Simulation summary

When a Br atom (bonded to 2 Ru of the surface) of reacted TiBr4 (split into Br3Ti (on Al and Ru) and Br (on Ru)) on clean RuAl(110) slab (adsorption density 1.00 nm⁻²) is calculated with r2SCAN ΔSCF on r2SCAN+rVV10 geometries (remark: its lab check passed, but had no case like this; other products may be lower), the Br 3d5/2 binding energy (referenced to the Fermi level, calibrated to one measured line) is 68.91 eV.
When a Br atom (in Br3Hf; bonded to Hf; accepting an H bond from O; Br-Hf 2.61 Å) of the adsorbed product of the step O-H* + HfBr4 → O-HfBr3* + HBr on hydroxylated α-Al2O3(0001), with 15.3 bridging OH per nm² (coverage 0.73 per nm²) is calculated with PBEsol ΔSCF on r2SCAN+rVV10 geometries (remark: its lab check passed, but had no case like this; the product may have lower forms), the Br 3d5/2 XPS peak position on a binding-energy scale zeroed at the adsorbate-free surface's vacuum level and calibrated with one measured line is 72.75 eV.